DFT results

## HfWCr4 (F-43m)
r²SCAN results
density of states within about 0.4 eV of the Fermi level: 0.972 states/eV per atom

## Mg2Au9Zn (P4/mmm), Vac_Mg (q = 0) center, cell size N_atoms = 24
HSEsol results
density of states within about 0.4 eV of the Fermi level: 0.250 states/eV per atom

## Heusler MnCu2In, Mg_Mn center, 1 of 8 replaced
r²SCAN+rVV10 results
density of states within about 0.4 eV of the Fermi level: 0.323 states/eV per atom
spin polarisation near the Fermi level: -16.65 %
largest spin moment on one atom: 4.086 μB

## La2Au3GaAl4 (P-4m2), Sn_Al center (site 2 of 3), 12.5% Sn substitution
r²SCAN results
density of states within about 0.4 eV of the Fermi level: 0.399 states/eV per atom